An In atom (bonded to 5 O and 1 H; to 5 O without the defect; 2.04 Å from the defect) at interstitial H (charge -1; as H on metal; nearest metals In at 1.9 Å, In at 2.0 Å, Ga at 2.7 Å, Ga at 2.8 Å and Zn at 3.0 Å) in a-InGaZnO4 cooled at a rate of 3 × 10¹² K/s was studied in r2SCAN (remark: such values missed their lab check, which had only other elements; a learned potential made the glass; usually not the lowest form at this charge), where its quadrupole coupling C_Q of ¹¹⁵In equals 88 MHz and its field-gradient asymmetry η equals 0.86.